First-principles data

r2SCAN ΔSCF on r2SCAN+rVV10 geometries gives a Zr atom (in C11H24N3Zr; bonded to 3 N and 5 C, and to O of the surface) of reacted ZrCp(NMe2)3 (turned into C11H24N3Zr (with H from the slab, on O)) on (001)-oriented anatase TiO2 after surface hydroxylation (4.7 × 10¹⁴ terminal OH groups/cm²) (0.78 nm⁻² coverage) (remark: not checked against measurements; the real surface's full reconstruction is left out; other products may be lower; less sure for a transition metal in a compound) a core-level Zr 3d5/2 binding-energy shift (relative to Zr bonded to 3 N and 5 C in gaseous ZrCp(NMe2)3) of 0.47 eV, an initial-state part of the Zr 3d5/2 shift (relative to Zr bonded to 3 N and 5 C in gaseous ZrCp(NMe2)3) of 1.36 eV and a final-state (screening) part of the Zr 3d5/2 shift (relative to Zr bonded to 3 N and 5 C in gaseous ZrCp(NMe2)3) of -0.89 eV.
PBEsol ΔSCF on r2SCAN+rVV10 geometries gives a surface Zr atom (bonded to H and 6 O; 1.2 Å below the adsorbate-free surface's top heavy atom) beside intact adsorbed Si2H6 on hydroxylated m-ZrO2(-111) slab with 4.5 bridge-bonded OH per nm² of surface (0.75 nm⁻² coverage) (remark: its lab check passed, but had no case like this; a bond of the surface opens; less sure for a transition metal in a compound) a core-level Zr 3d5/2 binding-energy shift (relative to the substrate's own line) of 0.02 eV.
HSE06 ΔSCF on r2SCAN+rVV10 geometries predicts that a Zr atom (in Cl3Zr; bonded to 3 Cl, and to 3 O of the surface) of reacted ZrCl4 (split into Cl3Zr (on Ga and O) and Cl (on Ga)) on bare β-Ga2O3(010) (coverage 0.73 per nm²) (remark: not checked against measurements; the surface is metastable, as it has a lower form; other products may be lower; less sure for a transition metal in a compound) has a core-level Zr 3d5/2 binding-energy shift (relative to Zr bonded to 4 Cl in gaseous ZrCl4) of -1.84 eV.
PBEsol ΔSCF on r2SCAN+rVV10 geometries gives a Zr atom (bonded to 4 N, and to 2 F of the surface) of intact adsorbed Zr(NMe2)4 on fluorinated monoclinic HfO2(-111) surface (18.3 F/nm²) (0.76 nm⁻² coverage) (remark: not checked against measurements; the surface is metastable, as it has a lower form; a bond of the surface opens; less sure for a transition metal in a compound) a core-level Zr 3d5/2 binding-energy shift (relative to Zr bonded to 4 N in gaseous Zr(NMe2)4) of 2.47 eV.